Compound, Space group, Functional, Result
BaRh2InGa, P4/nmm, r2SCAN, interband ε2 (3 eV) 8.8; interband ε2 (5 eV) 4.1
Pt6Cu5Si, Cmmm, r2SCAN, interband ε2 (0.5 eV) 48; interband ε2 (0.75 eV) 35; interband ε2 (1 eV) 26; interband ε2 (1.25 eV) 22; interband ε2 (1.5 eV) 21; interband ε2 (2 eV) 19